{"compound": "(0 0 1)-oriented MoSb2S surface", "space_group": "C2/m, #12", "system": "terminated by Sb over Sb and Mo", "method": "r²SCAN", "surface energy [J/m2]": 0.8}
{"compound": "SiB3", "space_group": "Imma", "system": "(011) surface, ending in 2 B over SiB3", "method": "r²SCAN", "surface energy [J/m2]": 2.8}